At the rev-vdW-DF2 level, Cl substituting for one Mo atom at a depth of 0.7 Å in Mo(111) (structural relaxation displaces chlorine from the site) shows a Δz of Cl from the topmost clean-surface atoms (positive outward) of 1.06 Å, a Cl off-centering distance of 1.79 Å, a Cl–Mo nearest-neighbour distance of 2.63 Å, a QTAIM charge of Cl of -0.67 e and a maximum atomic displacement d_max in the host of 0.23 Å.

At the PBEsol ΔSCF on HSE06 geometries level, a Si atom (bonded to 2 O at 1.61 to 1.62 Å and 2 Si at 2.42 to 2.45 Å; 0.6 Å from the defect's centre; 1.3 Å into the Si from the interface) at a regular Si-Si bond with added Cl (charge -1; 1.1 Å into the Si from the interface) in a stack of model structure 2 for the SiO2-on-Si(001) system (remark: atoms' shifts narrowly missed their lab check; one small model of the interface; the passivant doesn't stay bonded at the defect; the frozen core made Si's shifts 12% too large in test molecules) shows a Si 2p BE shift vs. the same atom without the defect of -0.36 eV, a contribution of initial-state effects to the silicon 2p XPS shift compared with the same atom without the defect of -0.38 eV and a final-state component of the Si 2p CLS vs. the same atom in the defect-free cell of 0.02 eV.

At the r2SCAN level, interstitial O2 in a-InGaZnO with In:Ga:Zn = 1:1:2 (charge 0, as a triplet O2 molecule, with O bonded to no metal, and O bonded to Zn at 2.46 Å) (remark: a learned potential made the glass) shows a d(O–O) of 1.212 Å, a largest harmonic vibrational wavenumber with only the defect atoms free to move of 1521 cm⁻¹ and a Bader charge averaged over those O atoms of -0.07 e.

According to rev-vdW-DF2//r²SCAN+rVV10, the removal of one surface atom as SiBr2(g) on originally adsorbate-free Si(100) with buckled dimer rows in p(2×2) order, with 10.2 Br nm⁻² added by adsorption (lateral cell area of 1.18 nm²) (remark: not checked against measurements; a rebuilt layer, which a real surface needn't reach; an upper bound) has a lowest removal energy found among the sites, with any ligands supplied by the surface of 1.32 eV.

According to HSE06-D3(BJ)//r²SCAN+rVV10, the reaction [C6H6N]* + MoOCl4 → Cl* + [C6H6N]MoOCl3 at a full inhibitor layer of aniline (bound by aniline + OH* → C6H6N* + H2O; 4.5 per nm²), less one molecule per cell, on amorphous Al2O3 with 7.2 OH/nm² (lateral cell area: 1.11 nm²) (remark: not checked against measurements; its electronic state is in doubt; one patch of a glass that a learned potential made; the slab has a lower form) has an overall energy change of reaction from isolated reactants to isolated products of -0.35 eV.

According to r2SCAN, N-doped 3C-SiC (F-43m, 4.5×10²⁰ cm⁻³, 0.926% of C sites substituted) (neutral dopants in a periodic supercell, undoped r2SCAN lattice parameters, without SOC) (remark: not checked against measurements) has a M_rms·V_cell for dopant scattering of electrons (q = 1.44 Å⁻¹, states 0.00 eV from Ec) of 44 eV Å³.

According to HSE06 on r²SCAN geometries, an H atom (of a hydroxyl; nearest O at 0.971 and 1.97 Å; its O has Zn at 2.07 Å (which has 5 O), In at 2.30 Å (5 O)) at interstitial H (charge -1; as a hydroxyl; nearest metals Zn at 2.4 Å, Ga at 2.4 Å, Zn at 2.5 Å, In at 2.7 Å and In at 2.8 Å) in amorphous InGaZnO4 (remark: such values missed their lab check, which had only other elements; a learned potential made the glass; metals trap two of the electrons, and in HSE06 such forms are almost never as stable as charge +1) has a ²H QCC (C_Q) of 0.278 MHz and a quadrupolar asymmetry parameter ηQ of 0.04.

At the r2SCAN level, the O-site N dopant in amorphous InGaZnO (In/Ga/Zn = 3/1/1) (O site originally coordinated by three In at 2.06, 2.06 and 2.17 Å, Fermi level at the CBM, relative to ½N2 and ½O2) (remark: a learned potential made the glass; not checked against measurements, and a related check on crystals missed; a single hole may be bound too weakly; one site in one model) shows an E^f (q = 0) of 4.24 eV.

At the r²SCAN+rVV10 level, t-phase Hf0.5Zr0.5O2 (P42/nmc) with 6.25% Sr (cation-site basis) and 3.12% compensating O vacancies (O-site basis) (in-plane cell vectors of the polar phase's (111) plane scaled by +2% biaxial strain, own orientation of lowest energy, one special quasi-random Hf15Zr15Sr2O62 cell) (remark: this method missed its lab check; the tetragonal cell is distorted, and is tetragonal only on average) shows an average clamped static dielectric constant of 31.5, a static ε^S33 in the film frame, fourfold axis at ~55° to the film normal of 24.2, a smallest principal component of the clamped static dielectric tensor of 22.4, an intermediate principal clamped static permittivity ε^S of 25.9 and a greatest principal value of the static relative permittivity tensor at zero strain change of 46.1.

According to r²SCAN on HSE06 geometries, the C–C complex (C_{O}–C_{O}) in m-HfO2 (-1 charge state, spin-1/2, at O sites with 4 and 3 Hf neighbors at average distances of 2.20 and 2.08 Å respectively, near-C1 symmetry) has a summed spin population Σρ(C) of 0.61 electrons, a summed spin population Σρ(Hf) of 0.23 electrons and a summed spin population Σρ(O) of 0.16 electrons.

At the rev-vdW-DF2 level, solid Zn(C11H22N2OPS)2 (C11H22N2OPS has SMILES CC(C)P([S-])(=NC(=O)N1CCCC1)C(C)C) (P-1 molecular crystal with 2 formula units in the primitive unit cell) (remark: this method missed its lab check on differences between like compounds; this functional's sublimation energies depend on the pseudopotentials) shows a sublimation energy at 0 K without ZPE of 206.1 kJ/mol, an enthalpy of sublimation at 298 K of 201.5 kJ/mol, an energy required to separate the crystal into isolated molecules frozen at their crystal geometry of 214.5 kJ/mol and a ΔE_intra (crystal conformation → relaxed gas-phase conformation) of -8.4 kJ/mol.

At the ωB97M(2)//PBE0-D3(BJ) level, the gas-phase reaction ZnFCl → ZnF + Cl shows a ΔH_diss(298 K) of the bond of 425.2 kJ/mol.

According to r²SCAN+rVV10 with HSE06 band edges, Zn on Mo's site in 3R-MoS2 (space group R3m) has a ZPL position for hole capture by a center of charge -2 of 0.98 eV, a relaxation energy E_rel (hole capture, initial charge -2) of 0.06 eV and an emission bandwidth at 300 K for hole capture by a center of charge -2 of 0.13 eV.

According to transition-state theory on rev-vdW-DF2//r²SCAN+rVV10, bis(cyclopentadienyl)nickel adsorbed on bare Ru(0001) surface (lateral cell area: 1.01 nm²) (remark: this method missed its lab check on desorption; crowded by its periodic images; the adsorbed molecule has a nearly broken bond) has a kB T² d ln k_des/dT for molecular desorption at 250 °C of 3.93 eV, a log10(k_des/s⁻¹) for molecular desorption at 150 °C of -28.2, a log10(k_des/s⁻¹) for molecular desorption at 250 °C of -19.2, a log10(k_des/s⁻¹) for molecular desorption at 350 °C of -13.2 and a log10(k_des/s⁻¹) for molecular desorption at 450 °C of -8.8.

According to B3LYP-D4/C-PCM, the transition state in the aqueous oxidation of the Ge-Ge bond of GeH(GeH3)(SiH3)-GeH3 (a cluster model of SiGe) by H2O2 (3 further explicit waters, etchant at 1 mol/L, one-step oxidation; at this point: 2 Ge-O bonds form, Ge-Ge breaks, O-O breaks and H transfer) has a Ge–Ge_LG distance (LG: leaving group) of 2.627 Å, a magnitude of the imaginary vibrational frequency of 558 cm⁻¹, a forming Ge–O bond distance of 2.531 Å and a bond angle between the attacking and departing groups of 52 degrees.

According to rev-vdW-DF2, the reaction Ni(dmap)* + H* → Ni* + Hdmap* on Al/Ni-terminated NiAl(110) (Hdmap: 1-dimethylamino-2-propanol, dmap: 1-dimethylamino-2-propoxide) (remark: this method puts whole depositions too far uphill) has a reaction energy with each species adsorbed separately of 1.24 eV.

According to PBE0-D3(BJ), gaseous AlMe2(OiPr) has a R(Al-C), central atom-ligand of 1.944 Å, a R(Al-O), central atom-ligand of 1.697 Å, a central Al atomic charge from intrinsic atomic orbitals of 1.26 e and a q_Bader(Al), central atom of 2.36 e.

At the r2SCAN level, polar orthorhombic ZrO2 whose cation sites are 3.12% Al and 3.12% Sc, with 1.56% of the O sites vacant to compensate (unstressed, disorder represented by a single Zr30AlScO63 quasirandom cell) shows an average clamped static dielectric constant of 26.5, a long-axis (a) static dielectric constant, strain-clamped of 22.1, a static dielectric tensor component ε22 at constant strain of 27.4 and a clamped static relative permittivity along the polar axis c of 30.2.

At the ωB97M-V/SMD//B3LYP-D4 level, the second intermediate in the aqueous cleavage of the Si-N bond of Si(SiH3)(NH2)2-NHSiH3 (a cluster model of silicon-rich nitride) by water (3 further explicit waters, in pure water, associative path; at this point: adduct) shows a Wiberg bond index (WBI) for the Si-N bond to the departing group of 0.43, a net atomic charge of the silicon centre from intrinsic atomic orbitals of 1.39 e, a q_IAO(leaving N) of -0.95 e and a Wiberg bond index of the newly formed Si–O bond of 0.77.

At the a collision-limit estimate on CCSD(T)//PBE0-D3(BJ) level, the gas-phase reaction [ZnCl(OMe)]2 → 2 ZnCl(OMe) (remark: not checked against measurements) shows an upper limit of log10 k∞ (k∞ in s⁻¹) at 200 °C of -4.3, an upper limit of log10 k∞ (k∞ in s⁻¹) at 300 °C of -0.2 and an upper limit of log10 k∞ (k∞ in s⁻¹) at 400 °C of 2.6.

At the r²SCAN with half a core hole level, an O atom (neighbours Ga at 1.87 Å (which has 5 O), In at 2.09 Å (6 O), In at 2.19 Å (5 O)) in amorphous InGaZnO_x (In/Ga/Zn molar ratio 10/1/1) (sample 3, generated by quenching, no defect introduced, smeared by 1 eV, energy axis anchored to the peak position measured for ZnO) (remark: such values missed their lab check; a learned potential made the glass) shows an E_onset (O K-edge, σ = 0.25 Mb) of 531.49 eV, a centroid energy of the O K-edge absorption spectrum between 528 and 548 eV of 538.69 eV, an O K-edge XANES peak energy (peak 1 of 3) of 533.4 eV, an O K-edge XAS peak position (peak 2 of 3) of 535.3 eV and an energy of the 3rd of 3 peaks in the O K-edge XAS spectrum of 539.2 eV.

At the r²SCAN + a Boltzmann size-effect model level, delta-Ni5Ga3 ((010) top surface, current along [001], single crystal, fully diffuse surfaces, setting with a < b) (remark: not checked against measurements; its bulk resistivity comes from a calculation that missed its lab check) shows a ρ(295 K) of a square wire, w = h = 5 nm of 34.2 μΩ cm, a ρ(295 K) of a square wire, w = h = 10 nm of 23.8 μΩ cm and a ρ(295 K) of a square wire, w = h = 20 nm of 18.3 μΩ cm.

According to PBEsol, the band of the antisymmetric Si-O stretch of O bonded to two Si (one mode per cell) at the reacting site after the step O-H* + SiCl4 → O-SiCl3* + HCl on amorphous SiO2 with 4.1 OH per nm² (1.5 nm² cell) (remark: such values missed their lab check in r2SCAN+rVV10; one small patch, and a learned potential made the glass; the product may have lower forms) has a band position (harmonic approximation) of 1126 cm⁻¹.

At the rev-vdW-DF2 level, SiMe3F adsorbed on bare cubic TaN(100), distorted (molecularly adsorbed at 0.65 per nm²) (remark: the same calculation in r2SCAN+rVV10 missed its lab check; the thin slab distorts; the surface is metastable, as it has a lower form; at best metastable, as a reacted form is lower in r2SCAN+rVV10) shows an adsorbate binding energy Eb (more negative = stronger binding) of -0.71 eV.

According to rev-vdW-DF2, AlH2(N(CH3)2)(ads) on W(110) has a ΔZPVE on adsorption of 0.05 eV, a net Bader charge of the adsorbate of -0.15 e, a ΔWF on adsorption, 1.14 nm² per adsorbate of -0.87 eV and a highest-frequency harmonic mode of the adsorbate of 2994 cm⁻¹.

According to scalar-relativistic ωB97M-V, the isolated neutral Li–Br diatomic system (lowest electronic state found, relative to the separated-atom limit) (remark: not checked against measurements) has a two-body interaction energy at 1.4 Å separation of 2.554 eV, a two-body interaction energy at 1.5 Å separation of 0.078 eV, a two-body interaction energy at 1.6 Å separation of -1.623 eV and a two-body interaction energy at 1.8 Å separation of -3.505 eV.

At the r²SCAN+rVV10 level, the etch step (*N)2(*NH)SiF + PF3(g) → (*N)2SiF2 + *NH(PF2) (PF3 breaking the Si-N back bond (to *NH)) on β-Si3N4(0001) passivated by 6.0 NH2 and 6.0 NH per nm² (lateral cell area of 1.50 nm²) shows a d(Si–F) of the new bond in the product of 1.63 Å and a d(N–P) of the new bond in the product of 1.71 Å.

At the ωB97M-V/C-PCM//B3LYP-D4 level, the aqueous cleavage of the B-O bond of B(OH)2-OSi(OH)3 (a cluster model of borosilicate glass) by HCl (3 further explicit waters, etchant at 1 mol/L, its parts already together, associative path) (remark: this method missed its lab check) shows a ΔG‡ at 25 °C (maximum rise in G from the reactants or any prior minimum) of 88.1 kJ/mol and a log10(k_Eyring/s⁻¹) per bond at 25 °C with 1 mol/L pre-associated etchant of -2.6.

At the r²SCAN+rVV10 level, one N2 molecule in organosilicate glass (SiCOH) with 25% of the bridging O atoms replaced by CH2 (Si32C16O48H32 supercell) (most stable site in a single supercell, center 3.03 Å from the nearest unperturbed host atom, shortest guest–host distance d(N–H) = 2.81 Å, static) (remark: the glass is a bond-switching model) shows a harmonic vibrational frequency of the guest's highest mode with the glass atoms frozen of 2490 cm⁻¹, a 2nd highest harmonic frequency of the guest (host atoms fixed) of 140 cm⁻¹, an ω_harm of the guest (3rd highest mode, fixed host) of 100 cm⁻¹, a 4th highest harmonic eigenfrequency of the guest with the glass immobilised of 80 cm⁻¹, a 5th highest harmonic eigenfrequency of the guest with the glass immobilised of 60 cm⁻¹ and a 6th highest harmonic eigenfrequency of the guest with the glass immobilised of 40 cm⁻¹.

At the PBE0-D3(BJ)//ωB97X-D3(BJ) level, the gas-phase ion-pair dissociation e⁻ + VOBr2 → VBr2⁺ + O⁻ + e⁻ (remark: not checked against measurements) shows a thermochemical threshold at 0 K of 12.97 eV.

At the LAK with a full core hole on r²SCAN geometries level, an O atom (neighbours Ga at 1.83 Å (which has 4 O), Ga at 1.84 Å (4 O)) in amorphous InGaZnO_x (In/Ga/Zn molar ratio 1/3/2) (sample 3, generated by quenching, no defect introduced, smeared by 1 eV, energy axis anchored to the peak position measured for ZnO) (remark: not checked against measurements; a learned potential made the glass) shows an O K-edge XAS peak cross-section (1st of 3 peaks) of 0.86 Mb, a cross section at the 2nd of 3 maxima in the O K-edge NEXAFS of 0.97 Mb and an O K-edge XAS peak height (absolute cross section, 3rd of 3 peaks) of 0.67 Mb.

At the ωB97M-V//ωB97X-D3(BJ) level, the gas-phase ligand exchange Rh(CH2CHCH2)3 + Al(CH3)2Cl → Rh(CH2CHCH2)2Cl + Al(CH2CHCH2)(CH3)2 (remark: not checked against measurements) shows a ΔH_rxn at 298 K of 115.7 kJ/mol, a Gibbs free energy change for the reaction at 100 °C and 1 bar of 106.2 kJ/mol, a Gibbs free energy change for the reaction at 200 °C and 1 bar of 103.9 kJ/mol, a Gibbs free energy change for the reaction at 300 °C and 1 bar of 101.5 kJ/mol and a Gibbs free energy change for the reaction at 400 °C and 1 bar of 99.2 kJ/mol.